{"formula": "amorphous multicomponent oxide with In, Ga and Zn cations in a mole ratio of 5:1:6", "case": "Zn atom (bonded to 5 O; 2.29 Å from the defect) at interstitial H (charge -1; as a hydroxyl; nearest metals Zn at 2.3 Å, Zn at 2.3 Å, Zn at 2.5 Å, In at 2.6 Å and Ga at 2.7 Å)", "xc": "DFT (r2SCAN)", "remark": "not checked against measurements; a learned potential made the glass; it may ionize in a larger cell; metals trap two of the electrons, and in HSE06 such forms are almost never as stable as charge +1; includes a lasting rearrangement of the glass; without the cell's charged background, about 0.2 eV higher per unit of positive charge; with the core hole its sign may differ", "initial-state ΔBE(Zn 1s) vs. the Zn mean in the defect-free film [eV]": -0.37, "ΔEB(Zn 1s, initial state) with respect to the same site in the defect-free cell [eV]": -0.67}
{"formula": "amorphous multicomponent oxide with In, Ga and Zn cations in a mole ratio of 3:1:1", "case": "Zn atom (bonded to 3 O; to 4 O without the defect; 3.51 Å from the defect) at an O vacancy holding two H (charge +2; as one H on metal and a hydroxyl; the missing O was bonded to 1 In and 3 Zn; nearest metals In at 2.0 Å, Zn at 2.1 Å, Zn at 2.3 Å, Zn at 2.8 Å and Zn at 3.1 Å)", "xc": "DFT (r2SCAN)", "remark": "not checked against measurements; a learned potential made the glass; without the cell's charged background, about 0.2 eV higher per unit of positive charge; with the core hole its sign may differ", "initial-state ΔBE(Zn 1s) vs. the Zn mean in the defect-free film [eV]": 0.54, "ΔEB(Zn 1s, initial state) with respect to the same site in the defect-free cell [eV]": 0.64}
{"formula": "amorphous InGaZnO4", "case": "Zn atom (bonded to 5 O; 3.84 Å from the defect) at an O vacancy (charge +2; the missing O was bonded to 3 In and 1 Ga; nearest metals Ga at 2.1 Å, In at 2.3 Å, In at 2.4 Å, In at 2.5 Å and Zn at 3.1 Å)", "xc": "DFT (r2SCAN)", "remark": "not checked against measurements; a learned potential made the glass; includes a lasting rearrangement of the glass; without the cell's charged background, about 0.2 eV higher per unit of positive charge; with the core hole its sign may differ", "initial-state ΔBE(Zn 1s) vs. the Zn mean in the defect-free film [eV]": -0.55, "ΔEB(Zn 1s, initial state) with respect to the same site in the defect-free cell [eV]": -0.11}
{"formula": "amorphous In-Ga-Zn oxide (In:Ga:Zn = 4:2:3)", "case": "Zn atom (bonded to 4 O; 3.57 Å from the defect) at interstitial H (charge -1; as H on metal; nearest metals Zn at 1.6 Å, In at 2.1 Å, In at 2.9 Å, In at 3.0 Å and In at 3.1 Å)", "xc": "DFT (r2SCAN)", "remark": "not checked against measurements; a learned potential made the glass; usually not the lowest form at this charge; without the cell's charged background, about 0.2 eV higher per unit of positive charge; with the core hole its sign may differ", "initial-state ΔBE(Zn 1s) vs. the Zn mean in the defect-free film [eV]": 0.11, "ΔEB(Zn 1s, initial state) with respect to the same site in the defect-free cell [eV]": -0.18}
{"formula": "amorphous ternary oxide containing indium and zinc in a mole ratio of 1 to 3", "case": "Zn atom (bonded to 4 O; 3.85 Å from the defect) at interstitial H (charge -1; as a hydroxyl; nearest metals Zn at 2.3 Å, Zn at 2.3 Å, Zn at 2.4 Å, Zn at 2.5 Å and Zn at 2.7 Å)", "xc": "DFT (r2SCAN)", "remark": "not checked against measurements; a learned potential made the glass; it may ionize in a larger cell; metals trap two of the electrons, and in HSE06 such forms are almost never as stable as charge +1; includes a lasting rearrangement of the glass; without the cell's charged background, about 0.2 eV higher per unit of positive charge; with the core hole its sign may differ", "initial-state ΔBE(Zn 1s) vs. the Zn mean in the defect-free film [eV]": -0.33, "ΔEB(Zn 1s, initial state) with respect to the same site in the defect-free cell [eV]": 0.16}
{"formula": "amorphous multicomponent oxide with In, Ga and Zn cations in a mole ratio of 3:1:2", "case": "Zn atom (bonded to 4 O; 2.48 Å from the defect) at interstitial H (charge -1; as H on metal; nearest metals In at 1.7 Å, Zn at 2.4 Å, Zn at 2.4 Å, Zn at 2.5 Å and In at 2.8 Å)", "xc": "DFT (r2SCAN)", "remark": "not checked against measurements; a learned potential made the glass; usually not the lowest form at this charge; without the cell's charged background, about 0.2 eV higher per unit of positive charge; with the core hole its sign may differ", "initial-state ΔBE(Zn 1s) vs. the Zn mean in the defect-free film [eV]": 0.10, "ΔEB(Zn 1s, initial state) with respect to the same site in the defect-free cell [eV]": -0.04}
{"formula": "amorphous multicomponent oxide with In, Ga and Zn cations in a mole ratio of 1:3:6", "case": "Zn atom (bonded to 4 O; 2.51 Å from the defect) at interstitial H (charge -1; as a hydroxyl; nearest metals Zn at 2.5 Å, Zn at 2.6 Å, In at 2.7 Å, Ga at 3.0 Å and Zn at 3.0 Å)", "xc": "DFT (r2SCAN)", "remark": "not checked against measurements; a learned potential made the glass; it may ionize in a larger cell; metals trap two of the electrons, and in HSE06 such forms are almost never as stable as charge +1; includes a lasting rearrangement of the glass; without the cell's charged background, about 0.2 eV higher per unit of positive charge; with the core hole its sign may differ", "initial-state ΔBE(Zn 1s) vs. the Zn mean in the defect-free film [eV]": -0.02, "ΔEB(Zn 1s, initial state) with respect to the same site in the defect-free cell [eV]": 0.20}
{"formula": "amorphous multicomponent oxide with In, Ga and Zn cations in a mole ratio of 2:1:2", "case": "Zn atom (neighbours O at 1.98, 2.00 and 2.12 Å; H at 1.60 Å; nearest metal Ga at 2.85 Å; 1.6 Å from the defect) at an O vacancy holding one H (charge +1; as H on metal; the missing O was bonded to 2 In, 1 Ga and 1 Zn; nearest metals Zn at 1.9 Å, In at 2.2 Å, Ga at 2.4 Å, In at 2.6 Å and Zn at 3.1 Å)", "xc": "DFT (r2SCAN)", "remark": "not checked against measurements; a learned potential made the glass; without the cell's charged background, about 0.2 eV higher per unit of positive charge; with the core hole its sign may differ", "initial-state ΔBE(Zn 1s) vs. the Zn mean in the defect-free film [eV]": 1.00, "ΔEB(Zn 1s, initial state) with respect to the same site in the defect-free cell [eV]": 0.59}
{"formula": "amorphous multicomponent oxide with In, Ga and Zn cations in a mole ratio of 2:3:1", "case": "Zn atom (bonded to 4 O; 3.71 Å from the defect) at interstitial H (charge -1; as H on metal; nearest metals Zn at 1.6 Å, Ga at 2.6 Å, Ga at 2.7 Å, Ga at 3.1 Å and Ga at 3.1 Å)", "xc": "DFT (r2SCAN)", "remark": "not checked against measurements; a learned potential made the glass; usually not the lowest form at this charge; without the cell's charged background, about 0.2 eV higher per unit of positive charge; with the core hole its sign may differ", "initial-state ΔBE(Zn 1s) vs. the Zn mean in the defect-free film [eV]": -0.13, "ΔEB(Zn 1s, initial state) with respect to the same site in the defect-free cell [eV]": -0.30}
{"formula": "amorphous multicomponent oxide with In, Ga and Zn cations in a mole ratio of 5:1:3", "case": "Zn atom (bonded to 4 O; 3.26 Å from the defect) at interstitial H (charge +1; as a hydroxyl; nearest metals In at 2.5 Å, In at 2.7 Å, Zn at 2.8 Å, In at 2.9 Å and In at 3.0 Å)", "xc": "DFT (r2SCAN)", "remark": "not checked against measurements; a learned potential made the glass; without the cell's charged background, about 0.2 eV higher per unit of positive charge; with the core hole its sign may differ", "initial-state ΔBE(Zn 1s) vs. the Zn mean in the defect-free film [eV]": -0.07, "ΔEB(Zn 1s, initial state) with respect to the same site in the defect-free cell [eV]": 0.08}
{"formula": "amorphous ternary oxide containing indium and zinc in a mole ratio of 1 to 5", "case": "Zn atom (bonded to 4 O; 3.92 Å from the defect) at an O vacancy (charge +2; the missing O was bonded to 4 Zn; nearest metals Zn at 2.1 Å, Zn at 2.5 Å, Zn at 2.6 Å, Zn at 2.7 Å and Zn at 3.7 Å)", "xc": "DFT (r2SCAN)", "remark": "not checked against measurements; a learned potential made the glass; includes a lasting rearrangement of the glass; without the cell's charged background, about 0.2 eV higher per unit of positive charge; with the core hole its sign may differ", "initial-state ΔBE(Zn 1s) vs. the Zn mean in the defect-free film [eV]": 0.08, "ΔEB(Zn 1s, initial state) with respect to the same site in the defect-free cell [eV]": -0.12}
{"formula": "amorphous Ga-Zn oxide (Ga:Zn = 1:5)", "case": "Zn atom (bonded to 5 O; 3.87 Å from the defect) at interstitial H (charge -1; as a hydroxyl; nearest metals Zn at 2.4 Å, Zn at 2.4 Å, Zn at 2.6 Å, Zn at 2.6 Å and Zn at 3.3 Å)", "xc": "DFT (r2SCAN)", "remark": "not checked against measurements; a learned potential made the glass; it may ionize in a larger cell; metals trap two of the electrons, and in HSE06 such forms are almost never as stable as charge +1; includes a lasting rearrangement of the glass; without the cell's charged background, about 0.2 eV higher per unit of positive charge; with the core hole its sign may differ", "initial-state ΔBE(Zn 1s) vs. the Zn mean in the defect-free film [eV]": 0.25, "ΔEB(Zn 1s, initial state) with respect to the same site in the defect-free cell [eV]": -0.14}